First-principles data

[LC-ωPBE-D3(BJ)/SMD//B3LYP-D4] the aqueous cleavage of the In-O bond of In(OH)2(H2O)-OSn(OH)3 (a cluster model of an oxide of In, Ga, Zn or Sn, such as IGZO or ITO) by H3PO4, 3 further explicit waters, etchant at 1 mol/L, a path on which the metal first binds the new group (remark: this method missed its lab check; in ωB97M-V/SMD it lies below a neighboring minimum, so is no barrier from that side; includes the metal's uptake of water; the metal may hold too few waters; forms with a further bridge, which can be much lower, were left out): G_rel of the 1st TS (forming In–O bond, 25 °C, zero at separated reactants) = -82.4 kJ/mol
[HSE06 on r²SCAN geometries (VASP)] SiC (space group P63mc), As on C's site at the stacking fault (4,1) on (0001), 4H polytype, Zhdanov numbers counted towards the Si face, charge +1 (remark: not checked against measurements; uncertain by about 0.005 eV from the potential step across the fault): segregation energy (on the site nearest the fault plane, negative if bound, from the bulk's hexagonal site, from the side of the polar fault on which the guest's energy is lower) = 0.103 eV, segregation energy (on the lowest site near the fault, negative if bound, from the bulk's hexagonal site, from the side of the polar fault on which the guest's energy is lower) = -0.006 eV
[HSE06 on r²SCAN geometries] amorphous InGaZnO4 (cooled at 3 K/ps), In atom (bonded to 6 O at 2.11 to 2.51 Å), defect-free, quenched sample 5 (remark: such values missed their lab check, which had only other elements; a learned potential made the glass): indium-115 quadrupolar coupling C_Q = 280 MHz
[PBE0-D3(BJ)] gas-phase reaction SnCl2(NHMe2) → SnCl2 + HNMe2: d(Sn-N) to the leaving ligand in the reactant = 2.360 Å, total Mayer-Wiberg bond order to the leaving ligand = 0.44, relaxed force constant of the bond that breaks = 83 N/m, atoms-in-molecules (AIM) charge on the leaving ligand in the reactant = 0.13 e, non-ZPE-corrected dissociation energy to fragments in their unrelaxed geometries = 127 kJ/mol
[PBEsol ΔSCF on r²SCAN+rVV10 geometries] α-cristobalite SiO2(101) slab with single (Q3) silanols at a coverage of 4.9 nm⁻², Hf atom (in C9H16HfN2; bonded to 2 N and 5 C, and to O of the surface) of the adsorbed product of the step O-Hf(C5H5)(NMe2)2* + H → O-Hf(C5H5)(NMe2)(NMeCH2)* + H2 (earlier: HfCp(NMe2)3 binds at O-H and loses NMe2 as HNMe2), surface coverage 0.61 nm⁻² (remark: not checked against measurements; the product may have lower forms; less sure for a transition metal in a compound): Hf 4f7/2 core-electron binding energy shift (ΔCEBE) from Hf attached to 3 N and 5 C in gaseous (C5H5)Hf[N(CH3)2]3 = 0.73 eV
[r2SCAN] t-HfO2 (P42/nmc), epitaxially strained to the (001) plane of the polar phase at -2% biaxial strain, in its own lowest-energy orientation (remark: the same calculation in r2SCAN+rVV10 missed its lab check; functionals disagree widely): average clamped static dielectric constant = 110.6, out-of-plane static permittivity at constant strain, with the four-fold axis perpendicular to the film = 16.4, smallest principal value of εr^S (static) = 16.4, intermediate principal static dielectric constant at constant strain = 116.6, largest principal static εr at constant strain = 198.8
[PBEsol] a (111) superlattice of rock-salt SrO and BaO, 2 and 1 cation planes in turn, stress-free, space group P-3m1 (remark: not checked against measurements): lowest non-acoustic phonon frequency at the gamma point (24-atom cell, LO-TO splitting omitted) = 65 cm-1, frequency of the hardest optical Γ mode in the 24-atom cell with no LO-TO correction = 423 cm-1
[r²SCAN+rVV10] AlCl3 on the hydroxylated (111) surface of cubic bixbyite Y2O3, 3.1 bridging OH nm⁻², molecular adsorption, coverage 0.52 nm⁻²: slab deformation energy = 0.79 eV, deformation energy of the adsorbate = 1.02 eV, interaction energy of the deformed adsorbate and surface = -5.93 eV, nonlocal dispersion contribution to the adsorption energy = -0.37 eV, change in vibrational zero-point energy (ZPE) due to adsorption = 0.04 eV, largest harmonic wavenumber of the adsorbed species = 789 cm-1
[HSE06] interstitial Cu at the Σ5 (210)[001] symmetric tilt grain boundary in diamond-cubic Si, charge 0e, solute coverage 1/0.99 nm⁻² (remark: not checked against measurements): ΔE_seg for the lowest-energy segregation site, bulk Si interstitial reference (negative = attractive) = -0.48 eV
[optB88-vdW//r²SCAN+rVV10] amorphous Al2O3 with 7.2 OH/nm², 1-hexene adsorbed, lateral cell area: 1.11 nm² (remark: not checked against measurements; one patch of a glass that a learned potential made; the slab has a lower form): molecular adsorption energy (negative if bound) = -0.90 eV
[HISS] (O2)_i in amorphous In–Ga–Zn–O (In:Ga:Zn = 1:1:2), at a void-edge site hosting molecular O2 (S = 1) at q = 0, one O coordinated to Zn at 2.46 Å and the other to no metal (remark: a learned potential made the glass; not checked against measurements, and a related check on crystals missed; one site in one model): Ec − ε(0/2-) = 0.75 eV, Ec − ε(0/-) = 0.82 eV, Ec − ε(-/2-) = 0.68 eV
[RPBE ΔSCF on r²SCAN+rVV10 geometries] Ir(111), with a quarter layer of O in fcc hollows (2×2), Si atom (in SiH2; bonded to 2 H, and to O and Ir of the surface) of reacted SiH4 (split into SiH2 (on Ir and O) and 2 × H (on Ir)), coverage 0.98 per nm² (remark: its lab check passed, but had no case like this; other products may be lower): Si 2p3/2 XPS peak position on a Fermi-referenced binding-energy scale calibrated with one measured line = 100.07 eV